yttrium scandium oxide YSc₃O₈ (space group Cm), (010)-plane biaxial strain: +1.6%, cell clamped out of plane by OFR2 => theoretical minimum direct band gap 3.539 eV
VAu₄ intermetallic (space group I4/m) by AM05 (remark: not the ground state; doubtful: it includes the strain energy of another functional's geometry) => E_f 0.01 eV per atom
TiCu₃ intermetallic (space group Pm3̄m) by r2SCAN+rVV10 => DOS near EF (about ±0.4 eV) 1.083 states/eV per atom, spin polarization near the Fermi level 31.35 %, highest spin moment of any atom 0.931 μ_B
In₂SbS (space group P4/mmm) by PET-OMAD-S (machine-learned potential) => minimum optical phonon frequency ω_min at the Γ point (imaginary modes negative) -53.79 cm⁻¹
barium strontium hafnium oxide Ba₂SrHf₂O₇ (space group I4/mmm) by WC => E_f -3.45 eV per atom
ZrTaRu (space group I4mm) by HSE06 hybrid DFT => theoretical bandgap 0.00 eV
AuSn (space group P6/mmm) by HSE06 hybrid DFT (remark: doubtful: it relaxed to a cell whose proportions differ from the given one's by over 8%) => DOS near EF (about ±0.2 eV) 0.345 states/eV per atom
HgZn₂PbSe₂Te₂ (space group Cm) by DFT (PBEsol) => minimum optical phonon frequency ω_min at the Γ point (imaginary modes negative) 21.51 cm⁻¹
ordered CoPSe₀.₂₅S₀.₇₅ (space group R3) by PBEsol+U => orientationally averaged effective hole mass (harmonic average) 0.339 m0, modulus of rigidity (Hill average) 130.4 GPa, Young's modulus (Voigt–Reuss–Hill average) 308.4 GPa, Γ-point frequency of the computational cell's topmost phonon branch 471.1 cm⁻¹, mixing enthalpy with respect to P213 CoPS and P213 CoPSe 11.32 meV/atom, Poisson's ratio (Hill) 0.183
SrPdZn₄ intermetallic (space group F4̄3m) by DFT (PBEsol) => polycrystalline longitudinal elastic wave velocity vl 3.936 km/s, polycrystalline shear wave velocity 1.875 km/s, Debye temperature from elastic constants 246.1 K
hexagonal-diamond germanium by r2SCANh+SOC => theoretical bandgap 0.38 eV
In₂YCsI₄Br₂ (space group P1) by MACE-MPA-0 (machine-learned potential) => polycrystalline shear wave velocity 0.776 km/s, Debye temperature from elastic constants 70.76 K